Formula, Space group, System, Functional, Remark, Result
hexagonal CuLuGe, "P63mc, #186", -, DFT (r2SCAN), -, minimum optical phonon frequency ω_min at the Γ point (imaginary modes negative) 98.68 cm^-1
rhombohedral Hf2AlCuO6, "R3, #146", pressure: 8 GPa, DFT-PBEsol, -, minimum optical phonon frequency ω_min at the Γ point (imaginary modes negative) 88.56 cm^-1
cubic MgRu2V, "Fm-3m, #225", pressure: 10 GPa, DFT (r2SCAN), -, minimum optical phonon frequency ω_min at the Γ point (imaginary modes negative) 179.9 cm^-1
orthorhombic Ge3Si7, "Imm2, #44", "uniaxial [010] strain of +1%, laterally clamped", SevenNet-l3i5 (machine-learned potential), -, minimum optical phonon frequency ω_min at the Γ point (imaginary modes negative) 74.66 cm^-1
orthorhombic Ge3SnO8, "Pmmm, #47", -, DFT (r2SCAN), -, minimum optical phonon frequency ω_min at the Γ point (imaginary modes negative) 112.2 cm^-1; average lattice thermal conductivity at room temperature 24.94 W/m-K; average lattice thermal conductivity of the isotopically pure crystal at room temperature 25.88 W/m-K
tetragonal WZnCa2O6, "I4/m, #87", -, hybrid DFT (HSE06), -, minimum optical phonon frequency ω_min at the Γ point (imaginary modes negative) -141.1 cm^-1
In3Al3NP5, P3m1, -, GFN1-xTB (tight binding), -, minimum optical phonon frequency ω_min at the Γ point (imaginary modes negative) 29.81 cm^-1
orthorhombic Ga3Sc6CdMg2, "Cmmm, #65", -, DFT (r2SCAN), -, minimum optical phonon frequency ω_min at the Γ point (imaginary modes negative) 52.21 cm^-1
tetragonal HfZnN2, "I-42d, #122", -, DFT-PBEsol, -, minimum optical phonon frequency ω_min at the Γ point (imaginary modes negative) 129.4 cm^-1; mean high-frequency relative permittivity 6.830; direction-averaged n(0) 2.613; extraordinary minus ordinary refractive index 0.059
tetragonal Ni2C, "I4/mcm, #140", -, DFT (r2SCAN), -, minimum optical phonon frequency ω_min at the Γ point (imaginary modes negative) -151.5 cm^-1
orthorhombic AlGa5N6, "Cmmm, #65", biaxially strained by +2% in the (001) plane, DFT-PBEsol, -, minimum optical phonon frequency ω_min at the Γ point (imaginary modes negative) 126.5 cm^-1
monoclinic VCa5O6, "C2/m, #12", +1% strain applied along the [010] axis, MACE-MPA-0 (machine-learned potential), not the ground state, minimum optical phonon frequency ω_min at the Γ point (imaginary modes negative) 176.4 cm^-1
orthorhombic CuPt2W, "Pmmm, #47", -, hybrid DFT (HSE06), -, minimum optical phonon frequency ω_min at the Γ point (imaginary modes negative) 99.62 cm^-1
InAl4N2As3, R3m, -, PET-OMat-S (machine-learned potential), -, minimum optical phonon frequency ω_min at the Γ point (imaginary modes negative) 44.28 cm^-1
rhombohedral Al4Ni, "R-3m, #166", cell parameters taken from AgAl4, DFT-PBEsol, -, minimum optical phonon frequency ω_min at the Γ point (imaginary modes negative) 70.17 cm^-1
hexagonal PdPtLa2P2, "P-6m2, #187", -, SevenNet-l3i5 (machine-learned potential), -, minimum optical phonon frequency ω_min at the Γ point (imaginary modes negative) 62.39 cm^-1
tetragonal ZnCu2Ti3, "P4/mmm, #123", -, DFT-PBEsol, -, minimum optical phonon frequency ω_min at the Γ point (imaginary modes negative) 105.7 cm^-1
orthorhombic PtPdRb4H4, "Cmmm, #65", -, DFT-PBEsol, -, minimum optical phonon frequency ω_min at the Γ point (imaginary modes negative) 32.88 cm^-1
monoclinic AgFrF5, "C2/m, #12", biaxially strained by +1% in the (010) plane, DFT (r2SCAN), -, minimum optical phonon frequency ω_min at the Γ point (imaginary modes negative) 44.92 cm^-1
delafossite AlAgO2, "R-3m, #166", -, DFT (r2SCAN), -, minimum optical phonon frequency ω_min at the Γ point (imaginary modes negative) 95.72 cm^-1; average lattice thermal conductivity at room temperature 43.90 W/m-K; κ_lat ⊥ c at room temperature 46.14 W/m-K; lattice contribution to the c-axis thermal conductivity at room temperature 39.41 W/m-K; average lattice thermal conductivity of the isotopically pure crystal at room temperature 44.42 W/m-K
orthorhombic ZrSe2, "Pnma, #62", -, DFT (r2SCAN), -, minimum optical phonon frequency ω_min at the Γ point (imaginary modes negative) 39.75 cm^-1
orthorhombic TiBiCuS4, "Imma, #74", -, PET-OMat-S (machine-learned potential), -, minimum optical phonon frequency ω_min at the Γ point (imaginary modes negative) -48.01 cm^-1
tetragonal NbTi3N4, "I4/mmm, #139", -, GFN1-xTB (tight binding), -, minimum optical phonon frequency ω_min at the Γ point (imaginary modes negative) 150.3 cm^-1
orthorhombic Pt4VMnHf2, "Cmmm, #65", cell parameters taken from Mo2MnVPt4, DFT-PBEsol, -, minimum optical phonon frequency ω_min at the Γ point (imaginary modes negative) 81.31 cm^-1
rhombohedral Al5W, "R32, #155", +3.6% strain applied along the [1-100] axis, PET-MAD-S 1.6 (machine-learned potential), -, minimum optical phonon frequency ω_min at the Γ point (imaginary modes negative) 141.1 cm^-1
tetragonal PbLi2GeS4, "I-42m, #121", +1.2% strain applied along the [001] axis, DFT (r2SCAN), -, minimum optical phonon frequency ω_min at the Γ point (imaginary modes negative) 10.20 cm^-1; mean high-frequency relative permittivity 6.673; direction-averaged n(0) 2.583; extraordinary minus ordinary refractive index -0.008
tetragonal SnIn, "P4/mmm, #123", -, optPBE-vdW, -, minimum optical phonon frequency ω_min at the Γ point (imaginary modes negative) 22.81 cm^-1
orthorhombic Cd3STe2, "Imm2, #44", biaxially strained by -3% in the (001) plane, AM05, -, minimum optical phonon frequency ω_min at the Γ point (imaginary modes negative) 32.99 cm^-1
rhombohedral Al3ScInN5, "R3m, #160", -, DFT-PBEsol, -, minimum optical phonon frequency ω_min at the Γ point (imaginary modes negative) 67.70 cm^-1; mean high-frequency relative permittivity 5.786; direction-averaged n(0) 2.405
rhombohedral GaAcF6, "R-3m, #166", pressure: 8 GPa, DFT (r2SCAN), -, minimum optical phonon frequency ω_min at the Γ point (imaginary modes negative) -99.95 cm^-1
hexagonal FeGe, P6/mmm, "+3% biaxial strain in the (10-10) plane, other dimensions held", DFT-PBEsol, -, minimum optical phonon frequency ω_min at the Γ point (imaginary modes negative) 120.6 cm^-1
rhombohedral W2SrBa2O9, "R-3m, #166", -, DFT (r2SCAN), -, minimum optical phonon frequency ω_min at the Γ point (imaginary modes negative) -26.79 cm^-1; mean high-frequency relative permittivity 4.452; direction-averaged n(0) 2.110; extraordinary minus ordinary refractive index -0.127